First-principles data

Crystal & Space group & System & Functional & Remark & Result & measured \\
\hline
Mg2Hg3SSe4 & R3m & - & PET-OMat-S (machine-learned potential) & - & shear modulus (Hill average) 15.18 GPa; Young's modulus (Hill average) 40.79 GPa; elastic constant C11 68.66 GPa; elastic constant C12 33.29 GPa; elastic constant C13 28.62 GPa; elastic constant C33 72.36 GPa & - \\
Ag$_{2}$CdSiSe$_{2}$Te$_{2}$ & #8 & - & PET-OMat-S (machine-learned potential) & - & shear modulus (Hill average) 14.40 GPa; Young's modulus (Hill average) 38.74 GPa; highest zone-centre vibration of the computed cell 370.9 cm⁻¹; energy relative to the Fmm2 order -2.286 meV/atom; Poisson's ratio (Hill average) 0.345; longitudinal speed of sound in a polycrystal 3.344 km/s & - \\
Fe$_{5}$Ga$_{2}$Si & #139 & - & SevenNet-0 (machine-learned potential) & - & shear modulus (Hill average) 51.64 GPa; Young's modulus (Hill average) 140.2 GPa; elastic constant C11 264.5 GPa; elastic constant C12 100.5 GPa; elastic constant C13 148.7 GPa; elastic constant C33 170.2 GPa & - \\
MgZn$_{3}$S$_{2}$Te$_{2}$ & #160 & - & PET-MAD-S 1.6 (machine-learned potential) & - & shear modulus (Hill average) 22.34 GPa; Young's modulus (Hill average) 58.74 GPa; elastic constant C11 88.16 GPa; elastic constant C12 34.01 GPa; elastic constant C13 31.01 GPa; elastic constant C33 108.3 GPa & - \\
Cd3ZnSTeSe2 & Amm2 & - & Stillinger-Weber (force field) & - & shear modulus (Hill average) 29.27 GPa; Young's modulus (Hill average) 75.11 GPa; Poisson's ratio (Hill average) 0.283; longitudinal speed of sound in a polycrystal 4.176 km/s; transverse speed of sound in a polycrystal 2.298 km/s; elastic Debye temperature 254.3 K & - \\
Hg$_{4}$S$_{3}$Se & #115 & - & DFT-PBEsol & - & shear modulus (Hill average) 14.95 GPa; Young's modulus (Hill average) 41.30 GPa; elastic constant C11 84.36 GPa; elastic constant C12 36.81 GPa; elastic constant C13 52.43 GPa; elastic constant C33 68.11 GPa & - \\
Co$_{3}$Pd$_{5}$ & #123 & - & PET-OMat-S (machine-learned potential) & - & shear modulus (Hill average) 72.40 GPa; Young's modulus (Hill average) 187.9 GPa; elastic constant C11 278.6 GPa; elastic constant C12 69.09 GPa; elastic constant C13 121.4 GPa; elastic constant C33 211.6 GPa & - \\
Ni$_{3}$GeS$_{4}$ & #7 & - & PET-OMat-S (machine-learned potential) & - & shear modulus (Hill average) 20.78 GPa; Young's modulus (Hill average) 56.34 GPa; highest zone-centre vibration of the computed cell 363.6 cm⁻¹; energy relative to the I-42m order 20.73 meV/atom; Poisson's ratio (Hill average) 0.356; longitudinal speed of sound in a polycrystal 4.480 km/s & - \\
BaTi$_{2}$GaO$_{6}$ & #8 & - & SevenNet-l3i5 (machine-learned potential) & - & shear modulus (Hill average) 49.54 GPa; Young's modulus (Hill average) 129.8 GPa; Poisson's ratio (Hill average) 0.310; longitudinal speed of sound in a polycrystal 5.685 km/s; transverse speed of sound in a polycrystal 2.985 km/s; elastic Debye temperature 435.2 K & - \\
InScB$_{2}$N$_{4}$ & #121 & fixed InGaB$_{2}$N$_{4}$ cell & MACE-MPA-0 (machine-learned potential) & - & shear modulus (Hill average) 49.26 GPa; Young's modulus (Hill average) 138.9 GPa; elastic constant C11 335.7 GPa; elastic constant C12 213.4 GPa; elastic constant C13 206.6 GPa; elastic constant C33 402.6 GPa & - \\
PbPtO₄ & P2/m & - & WC & - & shear modulus (Hill average) 46.26 GPa; Young's modulus (Hill average) 123.8 GPa; Poisson's ratio (Hill average) 0.338; longitudinal speed of sound in a polycrystal 4.267 km/s; transverse speed of sound in a polycrystal 2.112 km/s; elastic Debye temperature 304.6 K & - \\
Ba$_{2}$Cu$_{2}$HfS$_{5}$ & #12 & - & PET-MAD-S 1.6 (machine-learned potential) & - & shear modulus (Hill average) 30.83 GPa; Young's modulus (Hill average) 78.49 GPa; Poisson's ratio (Hill average) 0.273; longitudinal speed of sound in a polycrystal 4.225 km/s; transverse speed of sound in a polycrystal 2.361 km/s; elastic Debye temperature 278.3 K & - \\
Nb$_{3}$Ru$_{4}$Al & #166 & fixed Nb$_{3}$Ru$_{4}$In cell & PET-MAD-S 1.6 (machine-learned potential) & - & shear modulus (Hill average) 67.12 GPa; Young's modulus (Hill average) 178.1 GPa; elastic constant C11 253.2 GPa; elastic constant C12 123.0 GPa; elastic constant C13 127.3 GPa; elastic constant C33 279.4 GPa & - \\
rocksalt YSe & - & - & PET-OMat-S (machine-learned potential) & - & shear modulus (Hill average) 17.04 GPa; Young's modulus (Hill average) 47.52 GPa; elastic constant C11 179.3 GPa; elastic constant C12 22.34 GPa; elastic constant C44 1.20 GPa; Poisson's ratio (Hill average) 0.394 & - \\
CrP$_{2}$ & #187 & - & DFT-PBEsol & - & shear modulus (Hill average) 80.62 GPa; Young's modulus (Hill average) 204.9 GPa; elastic constant C11 189.2 GPa; elastic constant C12 90.67 GPa; elastic constant C13 99.24 GPa; elastic constant C33 497.5 GPa & - \\
Rb$_{2}$Ga$_{2}$As$_{2}$O & #12 & - & DFT-PBEsol & - & shear modulus (Hill average) 21.79 GPa; Young's modulus (Hill average) 53.42 GPa; median energy of the optical transitions 3.986 eV; Poisson's ratio (Hill average) 0.226; longitudinal speed of sound in a polycrystal 3.615 km/s & - \\
Mg$_{2}$HgZnSeTe$_{3}$ & #1 & - & PET-OMat-S (machine-learned potential) & - & shear modulus (Hill average) 14.69 GPa; Young's modulus (Hill average) 38.97 GPa; highest zone-centre vibration of the computed cell 274.3 cm⁻¹; energy relative to the Pmm2 order -10.15 meV/atom; Poisson's ratio (Hill average) 0.327; longitudinal speed of sound in a polycrystal 3.366 km/s & - \\
zircon (ZrSiO$_{4}$) & - & - & DFT-PBEsol & - & shear modulus (Hill average) 101.6 GPa; Young's modulus (Hill average) 264.3 GPa; elastic constant C11 406.2 GPa; elastic constant C12 68.08 GPa; elastic constant C13 149.7 GPa & shear modulus = 109 GPa (zircon, single crystal, 298 K, isotropic average, nonmetamict), Young's modulus = 207 GPa (zircon, ceramic, 5-15% porosity), C11 = 424.3 GPa (zircon, single crystal, 298 K, nonmetamict), C12 = 69.7 GPa (zircon, single crystal, 298 K, nonmetamict), C13 = 154.2 GPa (zircon, single crystal, set ii of three) \\
NbB$_{2}$ & #191 & fixed WB$_{2}$ cell & MACE-MPA-0 (machine-learned potential) & - & shear modulus (Hill average) 261.0 GPa; Young's modulus (Hill average) 613.8 GPa; elastic constant C11 663.1 GPa; elastic constant C12 100.7 GPa; elastic constant C13 216.4 GPa; elastic constant C33 456.1 GPa & unstrained NbB2 (P6/mmm): Young's modulus = 630 GPa \\
InGaO$_{3}$ II & - & - & DFT-PBEsol & - & shear modulus (Hill average) 76.26 GPa; Young's modulus (Hill average) 201.3 GPa; elastic constant C11 278.9 GPa; elastic constant C12 152.5 GPa; elastic constant C13 133.6 GPa & - \\
TaIrCo2 & Amm2 & - & MACE-MPA-0 (machine-learned potential) & - & shear modulus (Hill average) 113.6 GPa; Young's modulus (Hill average) 299.1 GPa; Poisson's ratio (Hill average) 0.317; longitudinal speed of sound in a polycrystal 5.251 km/s; transverse speed of sound in a polycrystal 2.720 km/s; elastic Debye temperature 382.8 K & - \\
CrMn$_{2}$Ni & #225 & - & PET-OMat-S (machine-learned potential) & doubtful: the cell is unstable against strain in DFT & shear modulus (Hill average) 47.97 GPa; Young's modulus (Hill average) 128.9 GPa; elastic constant C11 159.2 GPa; elastic constant C12 126.4 GPa; elastic constant C44 94.60 GPa; Poisson's ratio (Hill average) 0.344 & - \\
RuNiCu$_{5}$Al & #25 & - & SevenNet-l3i5 (machine-learned potential) & - & shear modulus (Hill average) 40.64 GPa; Young's modulus (Hill average) 112.8 GPa; Poisson's ratio (Hill average) 0.388; longitudinal speed of sound in a polycrystal 5.122 km/s; transverse speed of sound in a polycrystal 2.191 km/s; elastic Debye temperature 318.8 K & - \\
Ba$_{2}$CuCl$_{6}$ & #139 & - & SevenNet-0 (machine-learned potential) & - & shear modulus (Hill average) 8.07 GPa; Young's modulus (Hill average) 22.37 GPa; elastic constant C11 56.25 GPa; elastic constant C12 26.94 GPa; elastic constant C13 24.70 GPa; elastic constant C33 37.14 GPa & - \\